Formula & Space group & Case & Functional & Remark & Magnetic moment [Bohr magnetons per atom] \\
\hline
MnGe$_2$ & I4/mmm, tetragonal & - & LDA & - & 0.3 \\
Ag2CoGeSe4 & Pmn21 & - & MGGAC & not the ground state & 0.4 \\
Hf$_2$FeIr & P4/mmm, tetragonal & - & LDA & - & 0.2 \\
Sr2Ag2MnO2Se2 & I4/mmm & - & SOGGA11 & - & 0.5 \\
Mg$_2$Co$_3$Ga & R$\bar{3}$m, rhombohedral & - & LDA & - & 0.6 \\
NiCrSb$_2$ & P6$_3$/mmc, hexagonal & on the lattice of NiWSb2 & HSE06 & - & 0.9 \\
MnS2 & P63mc & - & r2SCAN+rVV10 & - & 1.0 \\
Sr$_3$NiO$_4$ & Pm$\bar{3}$m, cubic & on the lattice of Sr3PbO4 & r2SCAN & - & 0.2 \\